Calculations on the (010) surface plane of Sn3PbO8 (Cmmm, orthorhombic) (6.9 Å slab) with revPBE+D3(BJ) yield an ionisation energy of 7.62 eV.

Calculations on ordered In0.5Al0.5P0.5Sb0.5 (Pmm2, orthorhombic) with DFT (r2SCAN) yield a calculated VBM–CBM gap of 0.00 eV.

With DFT-PBE, we obtain for the (001) surface plane of FeSi-type MnSi (9.0 Å slab) a surface energy per unit area of 2.05 J/m2.

With DFT-PBE, we obtain for the (100) surface plane of lautite (CuAsS) (Pnma, orthorhombic) (5.7 Å slab) an E_vac − E_CBM of 4.29 eV.

Calculations on K2PdBr4 (P4/mmm) with DFT-PBEsol (remark: doubtful) yield a directional harmonic mean hole mass ⟨1/m_h*⟩⁻¹ of 3.336 m₀.

Calculations on a neutral Al vacancy (V_Al) (site 4 of 7) in Al7P2As5 (R3m, rhombohedral) (56-atom supercell) with DFT-PBE (remark: doubtful: the moment doesn't fit the electron count, so bands are partly filled on this k-mesh) yield a net spin magnetic moment per cell of 1.222 Bohr magnetons and a maximum local spin moment of 0.260 Bohr magnetons.

Calculations on a neutral native Zn interstitial (Zn_i) in ZnMg2S3 (Immm, orthorhombic) (30-site supercell, all Δμ = 0 relative to the elemental phases) with PET-OMAD-S (machine-learned potential) yield a defect formation enthalpy ΔH_f of 2.13 eV.

Calculations on CdI2-type HfSe2 with PBE+D3(BJ) yield a Hill shear modulus of 26.90 GPa, an E_Hill of 64.71 GPa, a stiffness matrix element C11 of 119.2 GPa, a stiffness matrix element C12 of 23.01 GPa, a stiffness matrix element C13 of 8.66 GPa and a stiffness matrix element C33 of 45.99 GPa.

With DFT-PBE, we obtain for Ag2TaSbO6 (R-3) a directional harmonic mean hole mass ⟨1/m_h*⟩⁻¹ of 1.915 m₀, a Hill shear modulus of 80.59 GPa, an E_Hill of 209.3 GPa, a highest Γ-point phonon frequency of the simulation cell of 819.5 cm⁻¹, a Hill-averaged Poisson ratio of 0.299 and a polycrystalline longitudinal sound velocity of 5.828 km/s.

Calculations on a neutral P-on-N antisite (site 2 of 3) in Ga2Al2N3P (P3m1) (32-atom cell) with PBE+D4 yield a density of states N(E) averaged over approximately E_F ± 0.4 eV of 0.061 states/eV per atom.

Calculations on Ru substituting for Co (site 2 of 3) in Fe3Co2Pt (P4/mmm) (12.5% Ru) with DFT-PBEsol yield a cell parameter a of 3.795 Å, a lattice parameter c of 9.988 Å, an average distance from the dopant site to its 12 nearest neighbors of 2.548 Å and a relative change in volume per atom of 1.623 %.

Calculations on the (0001) surface plane of corundum-type Rh2O3 (9.3 Å slab) with MACE-MPA-0 (machine-learned potential) yield a surface energy per unit area of 0.80 J/m2.

With WC, we obtain for a (110)-oriented film of CdAu2Ca (thickness ~7 Å, Ag replacing the outermost Ca atoms) an E_vac − E_F of 4.51 eV.

With BLYP, we obtain for HfN (P63/mmc, hexagonal) (remark: doubtful: it includes the strain energy of another functional's geometry) a formation enthalpy of -1.58 eV/atom. Experimentally, HfN (Fm-3m) has a formation enthalpy of -1.94 eV/atom (298 K).

Calculations on a Bi-on-Sb substitution (Bi_Sb) (site 1 of 2) in Ga3As2Sb (P3m1, trigonal) (1-in-6 replacement) with DFT-PBE yield a cell parameter a of 4.196 Å, a lattice parameter c of 20.58 Å, an average distance from the dopant site to its 4 nearest neighbors of 2.707 Å and a relative change in volume per atom of 0.669 %.

Calculations on Zn substituting for Ga (next to 1 In and 3 Se) in InGa3Se3S (P3m1) (1 in 12) with PBE+D3(BJ) (remark: doubtful: the moment doesn't fit the electron count, so bands are partly filled on this k-mesh) yield a net spin magnetic moment per cell of 0.554 Bohr magnetons and a maximum local spin moment of 0.020 Bohr magnetons.

With DFT-PBEsol, we obtain for GaAlAsSb (R3m) a mean atomic volume of 26.0 Å3/atom.

With DFT (LDA), we obtain for the (110) surface of LaAlGe (I41md) (4.5 Å film) a surface energy per unit area of 1.17 J/m2.

Calculations on MgSn3Se4 (Pm-3m) with WC (remark: doubtful: the cell and its end members may not have kept one structure) yield a ΔE_mix vs. Fm-3m SnSe and Fm-3m MgSe of 54.23 meV/atom.

With LAK, we obtain for Co2PdPtSi2Ge2 (Pm, monoclinic) a density of states N(E) averaged over approximately E_F ± 0.4 eV of 0.246 states/eV per atom.

Calculations on neutral P on the As site (P_As) (site 1 of 2) in ordered AlP0.25As0.75 (Pmm2, orthorhombic) (32-site supercell, all Δμ = 0 relative to the elemental phases) with DFT (LDA) (remark: doubtful: it includes the strain energy of another functional's geometry) yield a defect formation enthalpy ΔH_f of -0.22 eV.

Calculations on the (010) surface of GeSi7 (Cmm2) (4.7 Å film, hydrogen-capped) with DFT-PBE yield an E_vac − E_CBM of 4.00 eV.

Calculations on the (001) surface plane of stolzite (WPbO4) (5.8 Å slab) with PET-OMat-S (machine-learned potential) yield a surface energy per unit area of 0.19 J/m2.

With MACE-MPA-0 (machine-learned potential), we obtain for ordered CuIn0.5Al0.5O2 (P-3m1, trigonal) a stiffness matrix element C44 of 23.85 GPa.

With hybrid DFT (HSE06), we obtain for a sheet of CrPS4 a maximum local spin moment of 3.022 Bohr magnetons.

Calculations on BiSi15 (P-1) (close pair) with DFT (r2SCAN) yield a pair interaction energy E_int (negative values indicate attraction) of 0.042 eV.

With MS2, we obtain for the (0001) surface plane of hcp Cu (16.5 Å slab) a density of states N(E) averaged over approximately E_F ± 0.2 eV of 0.342 states/eV per atom.

Calculations on the (11-20) surface plane of ordered CdS0.5Se0.5 (R3m, rhombohedral) (4.2 Å slab) with HSE06@PBE yield a calculated lowest direct band-gap energy E_dir of 2.853 eV.

Calculations on a B-on-C substitution (B_C) (next to 4 Hf and 2 Ta) in Ta2HfC3 (I4/mmm, tetragonal) (1-in-15 replacement) with DFT-PBEsol yield a cell parameter a of 3.183 Å, a lattice parameter c of 13.47 Å, an average distance from the dopant site to its 6 nearest neighbors of 2.268 Å and a relative change in volume per atom of 0.583 %.

With DFT-PBE, we obtain for ordered LiTa0.5Nb0.5O3 (R-3, rhombohedral) a directional harmonic mean hole mass ⟨1/m_h*⟩⁻¹ of 1.838 m₀, a Hill shear modulus of 98.52 GPa, an E_Hill of 240.4 GPa, a stiffness matrix element C11 of 264.5 GPa and a stiffness matrix element C12 of 50.43 GPa.

Calculations on the (101) surface plane of NiO (P42/mmc, tetragonal) (12.1 Å slab) with PBEsol+U (remark: doubtful: it includes the strain energy of another functional's geometry) yield a surface energy per unit area of 1.52 J/m2.

Calculations on GaB5P3As3 (P3m1, trigonal) with DFT (r2SCAN) yield a density of states N(E) averaged over approximately E_F ± 0.4 eV of 0.115 states/eV per atom.